crystal & space group & case & theory & result \\
\hline
CrOCl & Pmmn & - & r2SCAN+U+rVV10 & m(Cr) 2.46 μB \\
AuSr$_{2}$As & Fm-3m & - & HSE & calculated E$_{g}$ (direct) 1.11 eV; calculated SOC-corrected band gap 0.72 eV; calculated lowest direct bandgap including spin-orbit interaction 0.82 eV \\
C$_{8}$H$_{10}$N$_{4}$NiO$_{6}$S$_{2}$ & P-1 & - & r2SCAN+rVV10 & Ni 3d electron count per atom (filled states) 8.3; occupied Ni 3d band center relative to the valence band maximum -1.87 eV; C 2p electron count per atom (filled states) 2.2; occupied C 2p band center relative to the valence band maximum -6.25 eV; O 2p electron count per atom (filled states) 4.8; occupied O 2p band center relative to the valence band maximum -4.65 eV \\
ordered Ta$_{0.5}$Nb$_{0.5}$Ir & P4/mmm & 193Ir Mössbauer spectrum & r²SCAN & Ir isomer shift relative to Ir metal 1.00 mm/s \\